DFT results

transition-state theory on rev-vdW-DF2//r2SCAN+rVV10 (no better than guessing on published processes) gives the initial uptake of Si2H6 with no inhibitor on dimerized Ge(100) (2×1) with one Ge-H bond on every dimer atom vs. a-SiO2 with [OH] = 4.1 nm⁻² (P_prec = 10 Pa) (remark: this method missed its lab check on sticking probabilities; first steps on ideal surfaces, not a film's selectivity; one patch of a glass that a learned potential made; the slab has a lower form; this approach missed its lab check on selectivity) an uptake-rate ratio of hydrogen-passivated germanium to SiO2 at 400 °C (log10 scale) of 0.2, an uptake-rate ratio of hydrogen-passivated germanium to SiO2 at 500 °C (log10 scale) of 0.5 and an uptake-rate ratio of hydrogen-passivated germanium to SiO2 at 600 °C (log10 scale) of 0.7.
transition-state theory on optB88-vdW//r2SCAN+rVV10 predicts that the reaction Ru(EtCp)(dmpd) → C14H19Ru* + H* (by C-H scission; Ru(EtCp)(dmpd) = (2,4-dimethylpentadienyl)(ethylcyclopentadienyl)ruthenium) at a full inhibitor layer of 3-hexyne (bound by hexyne → C6H9* + ½ H2; 2.7 per nm²) on clean (111) surface of copper (surface cell area 1.48 nm², p = 10 Pa) (remark: not checked against measurements; a product has no bond to the surface, and might desorb; an unconfirmed saddle; the inhibitors move aside, over an unknown barrier; with estimated vibrations) has a base-10 logarithm of the reverse rate coefficient in s⁻¹ at 250 °C of 9.0.
optB88-vdW//r2SCAN+rVV10 predicts that the reaction [C4H6O2]H* + RuO4 → [C4H6O2]ORuO2(OH)* at a full inhibitor layer of butanoic acid (bound by nPrCOOH → C4H7O2* + ½ H2; 5.6 per nm²) on clean (100)-oriented TiN surface (1.78 nm² surface unit cell) (remark: not checked against measurements) has a reaction energy from the separated reactants to the adsorbed products of -0.96 eV.
rev-vdW-DF2//r2SCAN+rVV10 predicts that the reaction O-H* + RuCp2 → O-Ru(C5H5)* + CpH (RuCp2 = bis(cyclopentadienyl)ruthenium) on OH-terminated 4H-SiC(0001) (one OH per surface Si atom) (0.98 nm² surface unit cell) (remark: not checked against measurements; on the hexagonally stacked one of this polytype's two terraces) has a reaction energy from the separated reactants to the adsorbed products of 1.28 eV, a ΔEr for non-interacting reactants going to non-interacting products of 1.62 eV and an energy cost of desorbing the volatile by-product of 0.33 eV.
r2SCAN+rVV10 predicts that the reaction [C4H9S]* + AlCl3 → Cl* + [C4H9S]AlCl2 at a full inhibitor layer of butanethiol (bound by BuSH → C4H9S* + ½ H2; 5.9 per nm²) on clean (110) surface of molybdenum (1.54 nm² surface unit cell) (remark: not checked against measurements; from a constrained structure, not a true saddle; the products lie above the transition state; the top may be a constrained point on the way into the layer) has a transition-state energy relative to the separated reactants of 1.74 eV.
transition-state theory on HSE06-D3(BJ)//r2SCAN+rVV10 predicts that the reaction Ru(EtCp)* + H2 → RuH* + EtCpH on amorphous WO3 with 4.1 OH per nm² (a model of tungsten's native oxide), carrying the product of O-H* + Ru(EtCp)(NC4H4) → O-Ru(EtCp)* + pyrrole (surface cell area 1.46 nm², p = 10 Pa) (remark: not checked against measurements; a structure isn't fully relaxed; one patch of a glass that a learned potential made; the reference surface relaxed to a lower form; with estimated vibrations) has an activation energy from the local Arrhenius slope for gaseous product desorption at 250 °C of 3.19 eV and a log10 of the rate coefficient for desorption of the gaseous product in s⁻¹ at 250 °C of -11.8.
rev-vdW-DF2//r2SCAN+rVV10 gives RuO4 adsorbed on a full inhibitor layer of 1-octanethiol (bound by OctSH → C8H17S* + ½ H2; 5.7 per nm²) on clean (0001) surface of ruthenium (1.57 nm² surface unit cell) (remark: not checked against measurements; it binds more strongly between the inhibitors; the adsorbed precursor is ionized, so this holds only at about one per cell) a non-dissociative adsorption energy (negative if bound) of -0.63 eV.
transition-state theory on r2SCAN+rVV10 predicts that the reaction Hf(NMe2)4 → Hf(NMe2)3* + NMe2* (Hf(NMe2)4 = tetrakis(dimethylamido)hafnium) at a full inhibitor layer of aniline (bound by aniline → C6H6N* + H*; 1.7 per nm²), less one molecule per cell, on pristine amorphous HfO2 (surface cell area 1.19 nm², p = 10 Pa) (remark: not checked against measurements; from a constrained structure, not a true saddle; one patch of a glass that a learned potential made; other bonds change too; the constraint may raise the top; the reference layer relaxed to a lower form; with estimated vibrations) has a base-10 logarithm of the per-site net rate in s⁻¹ at 150 °C, assuming no competing reactions of 0.6, a base-10 logarithm of the per-site net rate in s⁻¹ at 250 °C, assuming no competing reactions of 3.0 and a base-10 logarithm of the per-site net rate in s⁻¹ at 350 °C, assuming no competing reactions of 3.9.
transition-state theory on ωB97M-V//r2SCAN+rVV10 predicts that HfCl4 adsorbed on a full inhibitor layer of octylphosphonic acid (bound by OctPO3H2 + OH* → PC8H18O3* + H2O; 4.1 per nm²), less one molecule per cell, on a-SiO2 with a surface OH coverage of 4.1 per nm² (surface cell area 1.45 nm², p = 10 Pa) (remark: not checked against measurements; it binds more strongly between the inhibitors; one patch of a glass that a learned potential made; rates may be too high at low temperature; the reference layer relaxed to a lower form; the slab has a lower form; with estimated vibrations) has a log10(θ) at adsorption-desorption equilibrium for the intact molecule, 250 °C, reactions ignored of -6.8.
rev-vdW-DF2//r2SCAN+rVV10 gives the reaction O-H* + Mo(C6H6)2 → O-Mo(C6H6)(C6H6·H)* on wurtzite-structure (B4) CoO(0001) with 5.7 bridging OH per nm², standing in for the native oxide of cobalt (1.40 nm² surface unit cell) (remark: r2SCAN+rVV10 missed its lab check on barriers; a lower path may exist; a structure isn't fully relaxed; this method nearly closes the oxide's gap) a transition-state energy relative to the separated reactants of 0.92 eV.
r2SCAN+rVV10 gives bis(acetylacetonato)dicarbonylruthenium adsorbed on amorphous Si3N4 with 4.3 NH2 and 4.3 NH per nm² (2.33 nm² cell) (remark: one patch of a glass that a learned potential made; the slab has a lower form) a dipole moment change per cell upon adsorption (positive end outward = positive) of 0.12 e Å, a ΔZPE for adsorption of 0.03 eV and an entropy of adsorption in the harmonic approximation at 250 °C and 1 bar of -224 J/(mol K).
transition-state theory on optB88-vdW//r2SCAN+rVV10 gives tricarbonyl(trimethylenemethane)ruthenium adsorbed on a full inhibitor layer of (dimethylamino)trimethylsilane (bound by SiMe3(NMe2) → SiC3H9* + C2H6N*; 1.2 per nm²), less one molecule per cell, on W(110) + (2×1)-O(3-fold hollow) at θ = 1/2 (surface cell area 1.70 nm², p = 10 Pa) (remark: not checked against measurements; with estimated vibrations) a log10(θ) at adsorption-desorption equilibrium for the intact molecule, 250 °C, reactions ignored of -6.1.
transition-state theory on rev-vdW-DF2//r2SCAN+rVV10 gives the reaction C6H9* + H2 → hexyne + H* at a full inhibitor layer of 3-hexyne (bound by hexyne → C6H9* + H*; 2.6 per nm²) on clean TiSi2(001) with the C54 structure (surface cell area 1.57 nm², p = 10 Pa) (remark: r2SCAN+rVV10 missed its lab check on layers' densities and losses; other bonds change too; the slab has a lower form) a base-10 logarithm of the per-site net rate in s⁻¹ at 150 °C, assuming no competing reactions of -12.2, a base-10 logarithm of the per-site net rate in s⁻¹ at 250 °C, assuming no competing reactions of -8.1, a base-10 logarithm of the per-site net rate in s⁻¹ at 350 °C, assuming no competing reactions of -5.3 and a base-10 logarithm of the per-site net rate in s⁻¹ at 450 °C, assuming no competing reactions of -3.4.
rev-vdW-DF2//r2SCAN+rVV10 gives the reaction [C4H12NSi]* + Ru(tmm)(CO)3 → [C4H12NSi]Ru(tmm)(CO)2* + CO (Ru(tmm)(CO)3 = tricarbonyl(trimethylenemethane)ruthenium) at a full inhibitor layer of bis(dimethylamino)dimethylsilane (bound by SiMe2(NMe2)2 + H* → SiC4H12N* + C2H7N; 2.0 per nm²) on amorphous MoO3 with 4.1 OH/nm² (model of the native oxide on Mo) (1.46 nm² surface unit cell) (remark: not checked against measurements; one patch of a glass that a learned potential made) a reaction energy from the separated reactants to the adsorbed products of 0.49 eV and a ΔEr for non-interacting reactants going to non-interacting products of 0.68 eV.
transition-state theory on rev-vdW-DF2//r2SCAN+rVV10 gives the reaction Ge-H* + Si3H8 → Ge-SiH2(SiH3)* + SiH4 on Si0.5Ge0.5(100)-(2×1):H (1 H per dimer atom) (surface cell area 1.22 nm², p = 10 Pa) (remark: this method missed its lab check on sticking probabilities; one random arrangement of the alloy; with estimated vibrations) a base-10 logarithm of the per-site net rate in s⁻¹ at 150 °C, assuming no competing reactions of -17.4, a base-10 logarithm of the per-site net rate in s⁻¹ at 250 °C, assuming no competing reactions of -14.1, a base-10 logarithm of the per-site net rate in s⁻¹ at 350 °C, assuming no competing reactions of -11.9 and a base-10 logarithm of the per-site net rate in s⁻¹ at 450 °C, assuming no competing reactions of -10.3.
transition-state theory on r2SCAN+rVV10 gives the reaction Hf(NMe2)4 → Hf(NMe2)3* + NMe2* (Hf(NMe2)4 = tetrakis(dimethylamido)hafnium) at a full inhibitor layer of aniline (bound by aniline + OH* → C6H6N* + H2O; 4.9 per nm²), less one molecule per cell, on hydroxylated wurtzite ZnO(0001) (5.6 bridging OH/nm²) (surface cell area 1.44 nm², p = 10 Pa) (remark: not checked against measurements; from a constrained structure, not a true saddle; the polar slab has an unscreened field; with estimated vibrations) a log10 of the prefactor of the reaction from the adsorbed state in s⁻¹ at 250 °C of 7.7 and a common logarithm of the forward reaction rate coefficient (per second, from the adsorbed state) at 250 °C of -29.0.
r2SCAN+rVV10 predicts that HfCl4 adsorbed on a full inhibitor layer of aniline (bound by aniline → C6H6N* + H*; 2.7 per nm²), less one molecule per cell, on pristine amorphous Al2O3 (1.11 nm² surface unit cell) (remark: not checked against measurements; one patch of a glass that a learned potential made) has a non-dissociative adsorption energy (negative if bound) of -1.81 eV.
transition-state theory on HSE06-D3(BJ)//r2SCAN+rVV10 predicts that the reaction Ru(cymene)(chd·H)* + H2 → RuH(cymene)* + chd·H2 on amorphous Ta2O5 at an OH density of 4.7 per nm² on which Ru(cymene)(chd) has bound as O-Ru(cymene)(chd·H)* by taking H from a surface O-H* (surface cell area 1.27 nm², p = 10 Pa) (remark: not checked against measurements; a higher saddle may lie on the way; a lower path may exist; one patch of a glass that a learned potential made; other bonds change too; the saddle may be that of another motion; the slab has a lower form) has a base-10 logarithm of the per-site net rate in s⁻¹ at 150 °C, assuming no competing reactions of -8.3, a base-10 logarithm of the per-site net rate in s⁻¹ at 250 °C, assuming no competing reactions of -6.1, a base-10 logarithm of the per-site net rate in s⁻¹ at 350 °C, assuming no competing reactions of -4.6 and a base-10 logarithm of the per-site net rate in s⁻¹ at 450 °C, assuming no competing reactions of -3.4.
transition-state theory on ωB97M-V//r2SCAN+rVV10 predicts that the reaction O-H* + MoOCl4 → O-MoOCl3* + HCl on a-InGaZnO4 with a surface OH coverage of 6.9 per nm² (surface cell area 1.16 nm², p = 10 Pa) (remark: r2SCAN+rVV10 missed its lab check on sticking probabilities; a higher saddle may lie on the way; an unconfirmed saddle; from a constrained structure, not a true saddle; one patch of a glass that a learned potential made; the slab has a lower form; with estimated vibrations) has a log10 of the reactive sticking coefficient at 250 °C of 0.0.
transition-state theory on optB88-vdW//r2SCAN+rVV10 gives bis(cyclopentadienyl)ruthenium adsorbed on bare WC(0001) with an outermost W layer (surface cell area 0.88 nm², p = 10 Pa) (remark: not checked against measurements; a lower, reacted state exists; the adsorbed molecule has a nearly broken bond) a log10(θ) at adsorption-desorption equilibrium for the intact molecule, 250 °C, reactions ignored of 0.0.
r2SCAN+rVV10 gives tetraisopropoxohafnium adsorbed on Si(100) (2×1) reconstructed surface with every dimer atom capped by one H (2.36 nm² surface unit cell) (remark: not checked against measurements) a non-dissociative adsorption energy (negative if bound) of -0.75 eV.
r2SCAN+rVV10 predicts that the reaction Ru(EtCp)2 → C14H17Ru* + H* (by C-H scission; Ru(EtCp)2 = bis(ethylcyclopentadienyl)ruthenium) on bare (010) surface plane of NiSi (Pnma indexing, shortest cell edge along b) (1.13 nm² surface unit cell) (remark: this method missed its lab check on barriers; a higher saddle may lie on the way; crowded by its periodic images; the adsorbed molecule has a nearly broken bond; the slab has a lower form) has an activation barrier from the adsorbed state of 0.96 eV.
transition-state theory on optB88-vdW//r2SCAN+rVV10 predicts that tricarbonyl(trimethylenemethane)ruthenium adsorbed on a full inhibitor layer of aniline (bound by aniline + OH* → C6H6N* + H2O; 3.3 per nm²), less one molecule per cell, on hexagonal La2O3(0001) surface with a hydroxyl density of 10.0 OH/nm² (1.20 nm² surface unit cell) (remark: not checked against measurements; the slab has a lower form; the surface has many forms, and lower ones may exist; with estimated vibrations) has an Arrhenius Ea for molecular desorption at 250 °C of 0.85 eV, a log10 of the rate constant for non-dissociative desorption in s⁻¹ at 150 °C of 7.4, a log10 of the rate constant for non-dissociative desorption in s⁻¹ at 250 °C of 9.3 and a log10 of the rate constant for non-dissociative desorption in s⁻¹ at 350 °C of 10.6.
optB88-vdW//r2SCAN+rVV10 gives the reaction Ru(C5H5)* + H2 → RuH* + CpH on amorphous TiO2 (4.1 OH/nm²) after O-H* + RuCp2 → O-Ru(C5H5)* + CpH (1.46 nm² surface unit cell) (remark: not checked against measurements; a structure isn't fully relaxed; one patch of a glass that a learned potential made; the reference surface relaxed to a lower form) a ΔEr for non-interacting reactants going to non-interacting products of 2.97 eV.